Simulation summary

Task: estimate the r2SCAN+rVV10 result for the reaction N-H* + SiH2Me2 → N-SiHMe2* + H2 (first ligand exchange) on β-Si3N4(0001) with 6.0 NH2 and 6.0 NH per nm² (1.50 nm² cell) (remark: charges from the smooth valence density).
Answer: Bader atomic charge on the reacting N centre at the saddle point -1.90 e and Bader atomic charge on the reacting Si centre at the saddle point 2.76 e